compound  case  functional  remark  atomic spin population (Voronoi partitioning) [electrons]
monoclinic HfO₂  complex of Hf-site Zr and Hf-site Mg, charge -1, spin 1/2, about C1 symmetry, nucleus: Hf with 7 O at 2.03 to 2.21 Å, 2.16 Å from the atom with the most spin  r2SCAN on HSE06 geometries  this charge is never the stable one  -0.013
4H-SiC  complex of Si-site vanadium and Si-site Al, 4H polytype, charge -1, spin 1/2, on the hexagonal site of Si and the quasi-cubic site of Si, about Cs symmetry, nucleus: V with 4 C at 1.92 to 1.98 Å, part of the defect and with the most spin  PBEsol on HSE06 geometries  -  0.905